Computed values

BiLuO3 [Pnma, no. 62], (100)-oriented surface, top layer 2 O, then BiO, 2 Lu, BiO, 2 O, 2 O and BiO
functional: r2SCAN meta-GGA
calculated E_gap at the surface: 2.69 eV

GdFeO3-type O3TiY, (100)-oriented surface, top layer 2 O, then Y
functional: r2SCAN meta-GGA
calculated E_gap at the surface: 0.13 eV

AgDySe2 [P212121, no. 19], (001)-oriented surface, top layer Se, then DyAg, Se and Se
functional: r2SCAN meta-GGA
remark: 4f levels left out
calculated E_gap at the surface: 1.57 eV

K2O8RbTbV2 [P-3m1, no. 164], (0001)-oriented surface, top layer a half layer of Rb, then O
functional: r2SCAN meta-GGA
remark: 4f levels left out
calculated E_gap at the surface: 3.80 eV

SmSF [P4/nmm], (100) surface, ending in SmSF over SmSF
functional: r2SCAN meta-GGA
remark: 4f levels left out
calculated E_gap at the surface: 1.65 eV

C4H8Cl2NpO3 [C2/c, no. 15], (110)-oriented surface, top layer H (out of HC), then H, C, a half layer of H, a half layer of C, a half layer of H, C, O, C (out of HC) and O
functional: r2SCAN+rVV10
calculated E_gap at the surface: 1.17 eV

BaCaCo2F8 [P-1, no. 2], (110)-oriented surface, top layer 2 F, then F
functional: r2SCAN+U
calculated E_gap at the surface: 4.15 eV

BaO11P2Ta2 [R-3m, no. 166], (11-20)-oriented surface, top layer a half layer of O, then BaTa2O5P2
functional: r2SCAN meta-GGA
calculated E_gap at the surface: 2.93 eV

F3O5V3 [Cc, no. 9], (010)-oriented surface, top layer F, then F and 2 O
functional: r2SCAN+U
calculated E_gap at the surface: 0.43 eV

KPS4Sr [Pnma, no. 62], (010)-oriented surface, top layer a half layer of S, then KSrPS2
functional: r2SCAN+rVV10
calculated E_gap at the surface: 2.99 eV

MoS4W [P-3m1, no. 164], (0001)-oriented surface, top layer S, then W, S, S and Mo
functional: r2SCAN+rVV10
calculated E_gap at the surface: 0.98 eV

Ag2FeSnSe4 [Pmn21], (100) surface, ending in half a plane of Ag2Se2 over FeSnSe2
functional: r2SCAN+rVV10
calculated E_gap at the surface: 0.00 eV

Ba2FFeO3 [P4/nmm, no. 129], (001)-oriented surface, top layer F, then Ba
functional: r2SCAN+U
calculated E_gap at the surface: 2.80 eV

BiMoO8PRb2 [Ibca, no. 73], (011)-oriented surface, top layer Rb, then BiO
functional: r2SCAN meta-GGA
calculated E_gap at the surface: 3.88 eV

B2CrF8 [C2/c, no. 15], (10-1)-oriented surface, top layer F, then F and B
functional: r2SCAN+U
calculated E_gap at the surface: 2.19 eV

half-Heusler PtSnTi, (110)-oriented surface, top layer PtSnTi, then PtSnTi
functional: r2SCAN meta-GGA
calculated E_gap at the surface: 0.00 eV

HoK3O8P2 [P21/m, no. 11], (10-1)-oriented surface, top layer 3 O, then K
functional: r2SCAN meta-GGA
remark: 4f levels left out
calculated E_gap at the surface: 4.57 eV

Cl4CsGa [Pnma, no. 62], (001)-oriented surface, top layer Cl, then Cl and CsCl2
functional: r2SCAN+rVV10
calculated E_gap at the surface: 5.03 eV

As2Ge3Te6 [R-3m, no. 166], (0001)-oriented surface, top layer Te, then As
functional: r2SCAN+rVV10
calculated E_gap at the surface: 0.22 eV

NiO9Se3Sr2 [P-1, no. 2], (1-10)-oriented surface, top layer O, then SeO
functional: r2SCAN+U
calculated E_gap at the surface: 3.16 eV

scheelite-type CaMoO4 [I41/a], (001) surface, ending in 2 O over CaMo
functional: r2SCAN meta-GGA
calculated E_gap at the surface: 3.80 eV

O3SZn4 [I-42m, no. 121], (102)-oriented surface, top layer Zn, then Zn2O3S
functional: r2SCAN meta-GGA
calculated E_gap at the surface: 1.33 eV

O5Sn2W [P21/c, no. 14], (100)-oriented surface, top layer O, then Sn
functional: r2SCAN+rVV10
calculated E_gap at the surface: 2.21 eV

CoSiV [Pnma, no. 62], (001)-oriented surface, top layer V, then Si
functional: r2SCAN meta-GGA
calculated E_gap at the surface: 0.00 eV

AgC6F5 [Cmcm], (310) surface, ending in F (out of C2F2) over F (out of C2F2), C, CF (out of C2F), F, C (out of C2F), F, C2F (out of C2F2), C, 2 Ag, C, C2F (out of C2F2) and C
functional: r2SCAN+rVV10
calculated E_gap at the surface: 3.15 eV

zinc-blende CdS [F-43m], (110) surface, ending in CdS over CdS
functional: r2SCAN meta-GGA
calculated E_gap at the surface: 1.54 eV

Cd4MgO5 [I-4, no. 82], (110)-oriented surface, top layer a half layer of O, then Cd and O
functional: r2SCAN meta-GGA
calculated E_gap at the surface: 0.68 eV

NiO10Te2V2 [P-1, no. 2], (001)-oriented surface, top layer O, then O and V
functional: r2SCAN+U
calculated E_gap at the surface: 2.16 eV

AsCdGeP [Cc, no. 9], (010)-oriented surface, top layer CdAs, then Ge
functional: r2SCAN meta-GGA
calculated E_gap at the surface: 0.65 eV

Ba3PtS2 [Immm], (001) surface, ending in half a plane of BaPt over BaS
functional: r2SCAN+rVV10
calculated E_gap at the surface: 2.31 eV

O7Sn2Sr3 [I4/mmm, no. 139], (001)-oriented surface, top layer O, then Sr
functional: r2SCAN meta-GGA
calculated E_gap at the surface: 2.96 eV

Y3ScO6 [Cmc21], (100) surface, ending in Y over 2 O
functional: r2SCAN meta-GGA
calculated E_gap at the surface: 2.68 eV